First-principles data

O$_2$ adsorbed on α-cristobalite SiO$_2$(101) with 4.9 OCH$_3$ per nm², coverage 0.61 per nm², reacted: O2H (with H from the surface, on C) / HSE06-D3//r²SCAN+rVV10 (remark: not checked against measurements; other products may be lower) / reaction energy for chemisorption from the gas, with reaction at the surface (negative = exothermic): -1.20 eV
amorphous InGaZnO_x (In/Ga/Zn molar ratio 1/3/6), O atom (neighbours Ga at 1.90 Å (which has 4 O), Zn at 1.99 Å (4 O), Zn at 2.07 Å (4 O), Zn at 2.10 Å (4 O); 2.2 Å from the defect) at an O vacancy (charge +2; the missing O was bonded to 2 Ga and 1 Zn; nearest metals Ga at 2.0 Å, Zn at 2.5 Å, Zn at 3.1 Å, Ga at 3.2 Å and Zn at 3.4 Å), 1 eV broadening, energies calibrated against the measured ZnO peak / LAK with a full core hole on r²SCAN geometries (remark: not checked against measurements; a learned potential made the glass; includes a lasting rearrangement of the glass) / O K-edge XAS peak cross-section (1st of 3 peaks): 1.14 Mb / oxygen K-edge photoabsorption cross section at peak 2 of 3: 1.07 Mb / absolute height of the 3rd of 3 oxygen K-edge absorption peaks: 0.53 Mb
bixbyite indium oxide (Ia$\bar{3}$), Tc on the In site, charge +2, spin 1, on the In site with 6 O at a mean 2.19 Å, about C2 symmetry, nucleus: In with 6 O at 2.10 to 2.32 Å, 3.87 Å from the atom with the most spin, mean of 2 alike / HSE / e²Qq/h of ¹¹⁵In: -172 MHz / electric field gradient asymmetry parameter: 0.68 / integrated spin magnetization in the atom's Voronoi volume: 0.001 electrons / integrated s spin density inside the atomic PAW sphere: 0.001 electrons
amorphous In-Ga mixed oxide with a molar In-to-Ga ratio of 2:1, In atom (bonded to 6 O; 2.57 Å from the defect) at interstitial H (charge +1; as a hydroxyl; nearest metals In at 2.3 Å, In at 2.6 Å, In at 2.7 Å, In at 2.7 Å and Ga at 3.0 Å) / HSE06 on r²SCAN geometries (remark: such values missed their lab check, which had only other elements; a learned potential made the glass) / C_Q (e²qQ/h) of ¹¹⁵In: 235 MHz
an O vacancy near the interface of amorphous La2O3 on amorphous HfO2, 4.3 Å into the amorphous HfO2 from interface 1, at a site bonded to 3 Hf / HISS (remark: one site in one model; a nearby site is lower; a lower state of another sort isn't counted; includes a wider rearrangement of the stack; a lower structure may be missing; the same calculation in HSE06 missed its lab check) / +2/+1 CTL referenced to the VBM of amorphous La$_2$O$_3$: 2.99 eV
molybdenum monocarbide (MoC) (P$\bar{6}$m2), (10$\bar{1}$0) cleavage, WC prototype, cleavage through the 1.68 Å interlayer gap, complementary C and Mo terminations / r²SCAN / bonds cut per unit area of the cleavage plane: 24.4 per nm² / longitudinal modulus along the plane normal: 651 GPa
ion-pair production in the gas phase (e + AsCl$_2$(NiPr$_2$) → AsCl(NiPr$_2$)⁺ + Cl⁻ + e) / ωB97M-V//ωB97X-D3(BJ) (remark: not checked against measurements) / thermochemical onset at 0 K: 6.33 eV
clean (110) surface of RuO$_2$, etch step *OH + *OH → *O + H2O(g) (H2O forming from OH and a neighbouring OH; once the site has reacted with 2 HBr), surface unit cell of 1.18 nm² / transition-state theory on rev-vdW-DF2//r²SCAN+rVV10 (remark: not checked against measurements; its electronic state is in doubt; r2SCAN+rVV10's magnetism here may be an artefact; the initial surface may have a lower form; the products lie above the transition state) / decimal logarithm of the rate constant for surmounting the barrier (s⁻¹) at T = 25 °C: -18.6 / decimal logarithm of the rate constant for surmounting the barrier (s⁻¹) at T = 250 °C: -4.6 / decimal logarithm of the rate constant for surmounting the barrier (s⁻¹) at T = 600 °C: 2.8
zinc-blende GaAs (F-43m), Sn on Ga's site next to a vacancy of As, in its lowest form at each charge / DD-r²SCAN / lowest of the three principal elastic dipole components, charge +2, Fermi level pinned to the VBM (positive = lattice dilation): 2.4 eV / middle of the three eigenvalues of the elastic dipole P, charge state q = +2, Fermi level pinned at the VBM, P > 0 for expansion: 6.0 eV / maximum eigenvalue of the elastic dipole tensor P$_{ij}$ for q = +2 and E$_F$ = E$_{VBM}$ (positive = expansive): 6.0 eV
β-silicon nitride (P6$_3$/m), Bi on the Si site, charge 0, spin 1/2, about Cs symmetry, nucleus: Si with 4 N at 1.69 to 1.76 Å, 3.97 Å from the atom with the most spin / PBEsol on HSE06 geometries (remark: this charge is never the stable one; the isotropic part lacks core polarization) / isotropic part of the ²⁹Si hyperfine tensor: 2.73 MHz / anisotropic part b of the silicon-29 hyperfine interaction (where A∥ = a + 2b): -0.90 MHz
gallium phosphide (GaP), pair made of Mg on the Ga site and Si on the Ga site, charge 0, Cs symmetry, local vibrational mode: the 3rd highest of 4 found about its light atoms / r²SCAN / harmonic wavenumber ν̃: 446 cm-1 / harmonic mode frequency ω (64-site supercell, Brillouin zone sampled at one point): 448 cm-1 / harmonic frequency with the defect's ²⁸Si replaced by ³⁰Si: 438 cm-1
Si-Ge bond oxidation in an aqueous medium with HO$_2$⁻ as the oxidant (SiGe represented by a SiH$_2$F-GeH$_3$ cluster), extra explicit H2O: 3, etchant: 1 mol/L, reaction type: multistep oxidation / DLPNO-CCSD(T)/CBS//B3LYP-D4 plus ωB97M-V/SMD solvation (remark: this method missed its lab check; ωB97M-V's barriers for Ge and SiGe are far above those from measured etch rates) / Gibbs free energy of activation ΔG‡ at 25 °C for the greatest climb from the reactants or any previously reached minimum: 17.3 kJ mol⁻¹ / common logarithm of the transition-state theory (TST) rate per bond per second in 1 molar etchant at 25 °C: 9.8
isolated H$_2$ molecule on free-standing monolayer 1H-MoSe$_2$ with one missing Se atom in the upper face / rev-vdW-DF2 on r²SCAN+rVV10 geometries (remark: r2SCAN+rVV10 missed its lab check on the few such cases measured; the molecule can also react with the sheet) / adsorption energy in the physisorption well on the upper side, negative if bound: -0.076 eV
wurtzite AlN (P63mc), Pd on Al's site, charge -3 / GGA-PBEsol (remark: from a small supercell, whose images affect the defect strongly; rough, as an atom is too loosely held to be harmonic) / spring constant for stretching between palladium and the closest nitrogen atom: 5.6 eV/Å² / Pd–N stretching force constant for the 2nd nearest N atom: 4.7 eV/Å² / radial force constant per pair for the 3rd to 4th shortest Pd–N distances: 2.5 eV/Å²
reaction Hf(MeCp)(NH2)* → Hf(MeCp)* + NH2* on Hf/N-terminated HfN(100) / harmonic transition-state theory on rev-vdW-DF2 (remark: this method missed its lab check on barriers) / log10 of the forward rate constant in s⁻¹ at 200 °C: -3.0 / log10 of the forward rate constant in s⁻¹ at 300 °C: -0.2 / log10 of the forward rate constant in s⁻¹ at 400 °C: 1.8 / base-10 logarithm of the per-site reverse rate constant in s⁻¹ at 300 °C and unit coverages: 10.7
bare Ta(110), ordered monolayer of the phosphonic acid C11H25O3P (R-PO(OH)2 → RPO3H* + ½ H2, R = undecyl), 3.72 molecules per nm², 2 per cell / optB88-vdW on rev-vdW-DF2 geometries (remark: not checked against measurements; noisy by about 0.05 eV) / substrate workfunction (WF) before SAM deposition: 4.98 eV
rutile (titanium dioxide), Mo on the Ti site, net magnetization 0 μB (q = +2), 1 μB (q = +1) / DD-r²SCAN + one-dimensional multiphonon theory with HSE06 coupling (remark: depends on the cell's size; from an extrapolated curve; other routes probably dominate; such values missed their lab check badly, and real capture can be far faster) / electron capture cross-section σ$_n$ at 300 K via direct multiphonon emission, defect charge q = +2 before capture: 8.6e-16 cm²
the reaction Ru(C2H5)Cp(CO)2* → Ru(C2H4)Cp(CO)2* + H* on Ru(10-15) / harmonic transition-state theory on rev-vdW-DF2 (remark: this method missed its lab check on barriers; an adsorbate's ring lies on the surface, and has nearly left its metal) / base-10 logarithm of the per-site reverse rate constant in s⁻¹ at 300 °C and unit coverages: -12.1
gaseous Fe(OAc)3, name: tris(acetato)iron / binary-encounter-Bethe (BEB) theory on Hartree-Fock orbitals with an ωB97M-V threshold (remark: not checked against measurements) / total ionisation cross section σ$_{ion}$ for 12 eV electrons: 0.132 Å² / total ionisation cross section σ$_{ion}$ for 15 eV electrons: 0.964 Å² / total ionisation cross section σ$_{ion}$ for 20 eV electrons: 4.61 Å² / total ionisation cross section σ$_{ion}$ for 30 eV electrons: 11.8 Å² / total ionisation cross section σ$_{ion}$ for 50 eV electrons: 19.1 Å² / total ionisation cross section σ$_{ion}$ for 70 eV electrons: 21.6 Å²
OH-terminated amorphous InGaZnO$_4$ (6.9 OH nm⁻²), band of the scissor of CH2 bonded to C and O (3 modes per cell) at the reacting site after the step O-H* + Si(OEt)4 → O-Si(OEt)3* + EtOH, 1.2 nm² supercell / rev-vdW-DF2 (remark: such values missed their lab check in r2SCAN+rVV10; one small patch, and a learned potential made the glass; the product may have lower forms) / intensity-weighted band centre (harmonic): 1459 cm-1
interstitial oxygen near the interface between amorphous HfO$_2$ and the underlying amorphous InGaZnO$_4$, distance 0.0 Å into a-HfO$_2$ from interface 1, bonding: 2 O (q = +2), 1 Ga + 1 Hf + 1 Zn (q = -2) / HSE (remark: one site in one model; the defect moves or rebonds away from this site) / total spin magnetic moment (q = 0): 0.00 μB / shortest interatomic distance from the O atom to a bonded neighbor, O, charge state 0: 1.437 Å / IAO atomic charge of O for the defect in charge state 0: -0.58 e
GaN(0001) with a mixed termination of 75% Ga–NH$_2$ and 25% Ga–NH$_3$, etch step *Ga + *NH2 + HBr(g) → *Ga-Br + NH3(g) (HBr turning NH2 into NH3), surface unit cell of 1.05 nm² / rev-vdW-DF2//r²SCAN+rVV10 (remark: not checked against measurements; a higher saddle may lie on the way; the polar slab has an unscreened field; the saddle covers only a later part of the step; the saddle covers only part of the step; the saddle may be that of another motion) / barrier for the reverse step, starting from the adsorbed products: 0.82 eV
ZrO$_2$ (polar orthorhombic, No. 29) doped with Ba and W on 3.12% and 3.12% of the cation sites respectively, stress-free, one Zr$_{30}$BaWO$_{64}$ SQS, monodomain, 1 = long axis, 3 = polarization direction with fluorite as the nonpolar reference / DFT-LDA (remark: not checked against measurements) / stiffness coefficient C11: 355 GPa / stiffness coefficient C22: 370 GPa / stiffness coefficient C33: 332 GPa / stiffness coefficient C23: 132 GPa / stiffness coefficient C13: 111 GPa / stiffness coefficient C12: 151 GPa
HZO (HfZrO$_4$) (Pc), pair made of an O vacancy defect and an O vacancy defect, O site with Hf×2, Zr×2 at ⟨d⟩ = 2.19 Å plus O site with Hf×2, Zr×2 at ⟨d⟩ = 2.19 Å, spin moment 1 μB at q = -1, 0 μB at q = -2, metastable configuration for q = -2 / HISS (remark: one charge is never the lowest (negative U); such barriers missed their lab check, and real ones can be far lower) / electron capture barrier E$_b$ (classical, CCD, initial charge state q = -1): 0.00 eV / Marcus activation energy for electron capture by the defect in charge state -1: 0.00 eV
otherwise H-terminated 4H-SiC(11$\bar{2}$0), reaction CH3Cl(g) → CH3* + Cl* (dissociative adsorption; CH3 goes to the C atom and Cl to the Si atom) at two bonded surface atoms (bare Si and bare C), 1.07 nm² surface cell / r²SCAN+rVV10 (remark: its k-points omit Γ, so the gap may be too wide) / energy of the slab's highest occupied state with respect to vacuum prior to reaction: -5.05 eV / E$_{LUMO}$ of the slab vs. vacuum (before the step): -3.04 eV
bare θ-TaN(0001), ending in Ta, surface Ta atom (bonded to 3 N and H, and to C and Si of the adsorbate; level with the adsorbate-free surface's top heavy atom; one of 2 alike) beside reacted SiMe3Cl (split into C2H6Si (on Ta), CH3 (on Ta) and Cl (on Ta)), adsorbed at an areal density of 1.12/nm² / r²SCAN on r²SCAN+rVV10 geometries (remark: the surface is metastable, as it has a lower form; other products may be lower) / Q$_{Bader}$ of Ta (ground state): 1.08 e / Ta Bader charge (core-hole state, incl. hole charge): 0.46 e / initial-state ΔBE(Ta 4f7/2) range across like atoms (max − min): 0.14 eV
boron nitride (BN) (F$\bar{4}$3m), Cu on the B site, charge 0, spin 1, about C2v symmetry, nucleus: Cu with 4 N at 1.79 to 1.82 Å, part of the defect and with the most spin / DD-PBE0 on HSE06 geometries (remark: not checked against measurements) / nuclear quadrupole coupling constant e²qQ/h of ⁶³Cu: -84.0 MHz
bare CaO(100), reaction Ca* + HfCl4(g) → [1 Hf in Ca's place, with 2 Cl adsorbed]* + CaCl2(g) at a top Ca atom (originally bonded to 5 O), 1.37 nm² cell / rev-vdW-DF2//r²SCAN+rVV10 (remark: not checked against measurements) / conversion reaction energy: -2.00 eV
zinc-blende GeSi (F-43m), Ba on Si's site / r²SCAN with HSE06 band edges (remark: not converged with the cell's size; unreliable, as a larger cell changes the relaxation energy greatly) / relaxation energy for hole capture in charge state -1: 0.22 eV
amorphous Ga-Zn mixed oxide with a molar Ga-to-Zn ratio of 1:1, O atom (neighbours Ga at 1.80 Å (which has 4 O), Ga at 1.84 Å (4 O), Zn at 2.30 Å (3 O); 3.47 Å from the defect) at an O vacancy holding one H (charge -1; as H on metal; the missing O was bonded to 1 Ga and 3 Zn; nearest metals Zn at 1.7 Å, Ga at 1.7 Å, Zn at 1.8 Å, Zn at 2.1 Å and Zn at 3.7 Å) / LAK ΔSCF on r²SCAN geometries (remark: not checked against measurements; a learned potential made the glass; it may ionize in a larger cell; metals trap two of the electrons; without the cell's charged background, about 0.2 eV higher per unit of positive charge) / O 1s core-level binding energy shift relative to the O average in the defect-free film: -0.38 eV
baddeleyite (zirconia), C on the O site, O site with 3 Zr ligands, mean bond length 2.09 Å, net spin moment 1 μB when the charge is +5 and 0 μB when it is +4, metastable geometry at charge +4 / r²SCAN + one-dimensional multiphonon theory with HSE06 coupling (remark: it has rearranged away from the named sites; one charge is never the lowest (negative U); the host also self-traps holes; the repulsion is overstated; such values missed their lab check badly, and real capture can be far faster) / σ$_p$(T = 300 K) for direct multiphonon capture of a hole at a defect of charge +4: 6.6e-24 cm²
amorphous InGaZnO_x (In/Ga/Zn molar ratio 3/1/1), In atom (neighbours O at 2.00, 2.03, 2.04 and 2.16 Å; nearest metal Ga at 3.07 Å; 2.23 Å from the defect) at an O vacancy (charge +2; the missing O was bonded to 4 In; nearest metals In at 2.2 Å, In at 2.5 Å, In at 2.6 Å, In at 2.7 Å and In at 3.1 Å) / r²SCAN ΔSCF (remark: not checked against measurements; a learned potential made the glass; without the cell's charged background, about 0.2 eV higher per unit of positive charge) / In 3d core-level binding energy shift relative to the In average in the defect-free film: 0.65 eV